DFT results

Compound	Symmetry	Functional	Remark	Result
AuPS₄	P1̄	r2SCAN and r2SCAN+rVV10	-	static permittivity 7.0
As₃Be₂Ge₂P	C2	r2SCAN + SOC	The undoped crystal's own electrons and holes change the coefficient by 10 μV/K or more up to 10¹⁸ per cm³ at 900 K, and the second set's often at heavier doping and lower temperature too. Those values hang on the gap, and on giving electrons and holes the same relaxation time. r2SCAN usually makes a gap too narrow. HSE06 gives these bands a gap of 1.24 eV	undoped Seebeck coefficient (best conducting, 600 K) 110 μV/K; undoped Seebeck coefficient (best conducting, 900 K) 72 μV/K; undoped Seebeck coefficient (second, 600 K) -15 μV/K; undoped Seebeck coefficient (second, 900 K) 8 μV/K; undoped Seebeck coefficient (third, 600 K) 75 μV/K; undoped Seebeck coefficient (third, 900 K) 104 μV/K
CdGaSbSe	R3m	r2SCAN+rVV10	-	percent change of axes for 1 percent of volume (a) 0.35; percent change of axes for 1 percent of volume (c) 0.30
Ga₄Ti₅	P6₃/mcm	DFT-r2SCAN	has imaginary modes	most imaginary phonon frequency -45 cm-1; highest phonon frequency 320 cm-1